Computed values

crystal; space group; functional; result
BaPd2PtIn4; R-3m; r²SCAN; "indium 5s occupation number per atom 1.2; centre of gravity of the occupied In 5s states with respect to the Fermi energy -5.70 eV; indium 5p occupation number per atom 2.2; centre of gravity of the occupied In 5p states with respect to the Fermi energy -3.14 eV"
Hf5P2Te4; R-3m; r²SCAN+rVV10; "tellurium 5p occupation number per atom 4.3; centre of gravity of the occupied Te 5p states with respect to the Fermi energy -3.72 eV"